First-principles data

Compound & Space group & System & Theory & Remark & Surface energy σ [J/m2] \\
\hline
Ag2Pd7 & P-31m, trigonal & (2-1-12) surface plane & RPBE & - & 1.09 \\
BaBiPt & Pnma, orthorhombic & (010) surface plane & r²SCAN+rVV10 & - & 0.73 \\
palmierite-type strontium orthovanadate & - & (10-11) surface plane & r2SCAN & - & 0.74 \\
Nb4SiZn & P4/mcc, tetragonal & (221) surface plane & r2SCAN & - & 2.51 \\
Ca2FeN2 & C2/m, monoclinic & (20-1) surface plane & r2SCAN & - & 0.83 \\
Bi16Mg7O48Pd & Fmmm, orthorhombic & (100) surface plane & r2SCAN & - & 1.00 \\
B2CaGe2O8 & P-1, triclinic & (110) surface plane & r²SCAN+rVV10 & - & 1.03 \\
AlAsGa2Se3 & P1, triclinic & (010) surface plane & r2SCAN & - & 0.45 \\
Ca2ZrO4 & Pbca & (110) surface & r2SCAN & - & 1.25 \\
Au2La5 & C2/c, monoclinic & (100) surface plane & r2SCAN & - & 0.86 \\
MgS5Zn4 & Cmc2_1, orthorhombic & (310) surface plane & r2SCAN & - & 0.53 \\
Ag3Pd & I4/mmm, tetragonal & (100) surface plane & r2SCAN & - & 1.18 \\
Cr5W3 & Amm2, orthorhombic & (120) surface plane, non-spin-polarized & PBEsol & - & 3.68 \\
BiGaO6Te & P312, trigonal & (10-10) surface plane & r²SCAN+rVV10 & - & 1.11 \\
La2MnO6Ti & P2_1/c, monoclinic & (11-3) surface plane & r2SCAN & - & 1.08 \\
AgBi3 & Imm2, orthorhombic & (121) surface plane & r²SCAN+rVV10 & - & 0.47 \\
Nb11W5 & Pm-3m, cubic & (211) surface plane & r2SCAN & - & 2.88 \\
Sr24CrHf5O36 & P-3 & (210) surface & r2SCAN & - & 0.86 \\
O6Sc2Sr3 & I4/mmm, tetragonal & (102) surface plane & r2SCAN & - & 1.01 \\
S4SiSr2 & P2_1/m, monoclinic & (010) surface plane & r²SCAN+rVV10 & - & 0.51 \\
MoPt31S32 & Imm2, orthorhombic & (121) surface plane & r2SCAN & may be polar & 1.21 \\
Hf3Te & P4/nmm & (001) surface & r2SCAN & - & 0.07 \\
Rb2S7Sb4 & P2_1/c, monoclinic & (30-2) surface plane & r2SCAN & - & 0.17 \\
Ba4Cu & Cmce, orthorhombic & (010) surface plane & r2SCAN & - & 0.29 \\
AuScSi & P-6m2, hexagonal & (0001) surface plane & r²SCAN+rVV10 & - & 1.63 \\
Sc2Ge & Pnma & (100) surface & r²SCAN+rVV10 & - & 1.63 \\
Bi4CsSe7 & C2/m, monoclinic & (001) surface plane & r2SCAN & may be polar & 0.26 \\
B2 TiOs & Pm-3m & (210) surface & r2SCAN & - & 3.46 \\
IrMn2 & Cmcm, orthorhombic & (131) surface plane & r2SCAN & - & 2.02 \\
Cu3Pd2 & P4/mmm, tetragonal & (105) surface plane & r2SCAN & - & 1.64 \\
Mg3N4W & Pmn2_1, orthorhombic & (120) surface plane & r2SCAN & - & 1.34 \\
Ti4NbIn3 & I4/mmm & (001) surface & r2SCAN & - & 1.69 \\